[LDA+U] ZnCoMn₂F₈ [P2/m]: largest local spin magnetic moment μ_spin = 4.647 μ_B, energy of mixing ΔE_mix (reference states: Co₃ZnF₈ and Mn₃ZnF₈, both in space group P2/m) = 1.912 meV atom⁻¹
[PET-MAD-S 1.6 (machine-learned potential)] MgZnSi2N4 [Pc]: ΔHf = -1.20 eV/atom
[DFT (PBEsol)] InTi₂N [P6₃/mmc], Zn replacing In, 1/8 substitution: a-axis lattice constant = 3.045 Å, lattice parameter c = 13.81 Å, average distance from the dopant site to its 12 nearest neighbors = 2.977 Å, volume change per atom = -1.041 %
[DFT-LDA] PtAu [P-6m2], (11-20) surface, 4.2 Å film: mean density of states in a window of roughly ±0.2 eV centred on EF = 1.162 states/eV per atom
[PET-MAD-S 1.6 (machine-learned potential)] Ta4As3P [C2]: Voigt–Reuss–Hill shear modulus = 97.56 GPa, polycrystalline Young's modulus (Hill) = 243.8 GPa, ω_max(Γ) of the simulation cell = 352.1 cm-1, Poisson's ratio (Voigt–Reuss–Hill average) = 0.249, polycrystalline longitudinal sound velocity = 4.927 km/s, polycrystalline transverse sound velocity = 2.848 km/s
[r2SCAN+rVV10] WSSe [R3m], sheet, 3 layers (remark: doubtful): electron affinity (EA) = 5.13 eV
[RPBE] PtHfSi [Pnma]: theoretical energy separation between the highest filled and lowest empty states = 0.000 eV
[DFT (r2SCAN)] In4P3Sb [P3m1], neutral In vacancy (site 3 of 4), 32-atom cell (remark: doubtful: the moment doesn't fit the electron count, so bands are partly filled on this k-mesh): cell spin magnetic moment = 1.22 μ_B, largest local spin magnetic moment μ_spin = 0.430 μ_B
[DFT (r2SCAN)] AlInMgO₄ [Imma], neutral Al-on-In antisite defect, 28-atom supercell: average outward displacement of the defect's nearest neighbors = -0.189 Å, displacement d_max of the most displaced host atom = 0.203 Å
[MS2] Sb₂SeTe₂, S replacing Se in a sheet, 1/7 substitution (remark: doubtful): electron affinity (EA) = 4.27 eV
[DFT (PBEsol)] Mo₂TaSbN₂ [P4mm]: min. optical phonon freq. at Γ (imag. as negative) = 53.43 cm-1
[r2SCAN+rVV10] Sc2GaAlO6 [R3], neutral Al vacancy, 40-atom cell: cell spin magnetic moment = 3 μ_B, largest local spin magnetic moment μ_spin = 0.491 μ_B
[DFT (PBEsol)] KYF4 [R-3m], (11-20) surface, 10.1 Å film: valence band maximum below the vacuum level = 7.65 eV
[DFT (PBE)] AlInPAs(11-20) slab [R3m], 6.2 Å thin film: valence band maximum below the vacuum level = 5.26 eV
[DFT (PBEsol)] Cd₃Se₂Te(11-20) slab [P3m1], 6.6 Å thin film: theoretical energy gap = 1.42 eV
[DFT (PBE)] Hf4PtS8Se2, sheet: ΔHf = -1.26 eV/atom